Computed values

revTPSS run on ordered YGa₂Sc₀.₅Al₀.₅N₄ (space group Amm2), -3% uniaxial strain along [001] finished: theoretical band gap = 1.4 eV
HSE06+D3 run on ordered Mg₁.₅Zn₀.₅SnO₃ (space group P4mm) finished: theoretical band gap = 2.4 eV
r2SCAN meta-GGA run on TaHf (space group Pm3̄m), -0.75% biaxial strain in the (001) plane finished: theoretical band gap = 0.0 eV
TPSSh run on Cd₃MnMg₄S₄Te₄ (space group Cm) finished: theoretical band gap = 2.1 eV
vdW-DF2 run on ZnSnPb₂S₄ (space group Pm) finished: theoretical band gap = 1.3 eV
PBEsol+D3 run on Sn₄AlLi₃La₂ (space group P4̄m2) finished: theoretical band gap = 0.0 eV
GW (G0W0 from HSE06) run on Li2HgGeS2Se2 (space group Fmm2), +2% biaxial strain in the (001) plane, other dimensions held finished: theoretical band gap = 2.6 eV
HSE06 hybrid DFT run on TiNiCu4Al2 (space group Pmmm), -1% biaxial strain in the (010) plane finished: theoretical band gap = 0.0 eV